DFT results

When F trapped at a vacancy of N in V2N in P-31m (the lowest of the inequivalent N sites) is calculated with r²SCAN+rVV10 on rescaled r²SCAN geometries (remark: not checked against measurements), the log10 of the vacancies per host atom needed to trap half of the F (100 °C) is -14.4, the log10 of the vacancies per host atom needed to trap half of the F (400 °C) is -8.3 and the log10 of the vacancies per host atom needed to trap half of the F (800 °C) is -5.5.